Compound & Symmetry & Theory & Formation energy [eV per atom] & observed \\
\hline
C$_{16}$H$_{10}$BrN$_{4}$O$_{3}$Re & P$\bar{1}$, #2 & r2SCAN+rVV10 & -0.2 & - \\
TlRhCl$_{6}$ & C2, #5 & r2SCAN+rVV10 & -1.0 & - \\
TiMn$_{2}$Al$_{5}$ & I4/mmm, #139 & r2SCAN & -0.4 & - \\
CaMgSnF$_{6}$ & P312, #149 & r2SCAN & -3.4 & - \\
Eu2ThH8 & Immm & r2SCAN & -0.7 & - \\
Cs$_{4}$RbCd$_{3}$F$_{12}$ & Im$\bar{3}$m, #229 & r2SCAN & -2.6 & - \\
Li$_{2}$PmYS$_{4}$ & P2/m, #10 & r2SCAN & -2.1 & - \\
CdGaAlS$_{4}$ & I$\bar{4}$, #82 & r2SCAN & -1.0 & - \\
VNiRuGa & F$\bar{4}$3m, #216 & r2SCAN & -0.4 & - \\
In$_{3}$NpF$_{7}$ & Cm, #8 & r2SCAN & -2.8 & - \\
Sc2CrSbO8 & Cmmm & r2SCAN+U & -2.6 & - \\
KIn$_{2}$AcI$_{6}$ & R3, #146 & r2SCAN+rVV10 & -1.2 & - \\
TlCo$_{2}$SnCl$_{8}$ & R$\bar{3}$, #148 & r2SCAN+U+rVV10 & -1.0 & - \\
Nb$_{3}$Zn$_{3}$N & Fd$\bar{3}$m, #227 & r2SCAN & -0.6 & - \\
Rh4Zn3Ga & I4/mmm & r2SCAN & -0.6 & - \\
Rb2VO(P2O7) & P212121 & r2SCAN+U & -2.6 & - \\
Rh14IrCu & Amm2 & r2SCAN & 0.0 & - \\
Y$_{2}$MnFe$_{2}$ & Pmmn, #59 & r2SCAN & 0.1 & - \\
LiY$_{2}$Ti$_{2}$O$_{5}$S$_{2}$ & Immm, #71 & r2SCAN & -3.0 & - \\
Cr$_{4}$Rh$_{5}$Ir$_{4}$ & I4/m, #87 & r2SCAN & -0.2 & - \\
ordered Cs$_{0.25}$Li$_{0.75}$NO$_{3}$ & R32, #155 & r2SCAN & -1.0 & - \\
HgCd$_{2}$O$_{3}$ & Imm2, #44 & r2SCAN & -0.9 & - \\
SrNiC & P4/nmm, #129 & r2SCAN+rVV10 & 0.1 & - \\
Cs$_{2}$RhVS$_{4}$ & Fddd, #70 & r2SCAN+rVV10 & -1.2 & - \\
YPd5Ge2 & Immm & r2SCAN & -0.7 & - \\
V$_{3}$(PO$_{4}$)$_{2}$ & P2$_{1}$/c, #14 & r2SCAN+U & -2.4 & - \\
CoAl$_{4}$ & Cmmm, #65 & r2SCAN & -0.2 & CoAl4 (phase not stated): formation enthalpy -38.5 kcal/mol (298 K) \\
Nb$_{10}$Ge$_{6}$S & P$\bar{3}$1m, #162 & r2SCAN & -0.6 & - \\
TlScSnCl$_{6}$ & P312, #149 & r2SCAN+rVV10 & -1.8 & - \\
YCo4Si & P-6m2 & r2SCAN & -0.3 & - \\
La$_{2}$AuAl$_{3}$ & Fmmm, #69 & r2SCAN & -0.6 & - \\
Au$_{2}$SbTe & R$\bar{3}$m, #166 & r2SCAN & 0.0 & - \\